Computed values

[r2SCAN+U] Sr3Mn3W2O12 (P1): E_f = -2.60 eV per atom
[r2SCAN+U] Mn3O5(OH) (Pmn21): maximum local moment m_max = 3.03 Bohr magnetons, μ_0M_s = 1.31 T, absolute spin polarisation at the Fermi level = 100 %, min(E_non-FM) − E_FM = 44 meV per magnetic atom